vdW-DF gives Sr2ZrRuO6 in I4/m, no. 87 an energy of formation of -2.85 eV/atom. optB88-vdW gives K2HgBiF6 in Fm-3m (on the lattice of Rb2HgBiF6) a calculated band gap of 0.00 eV.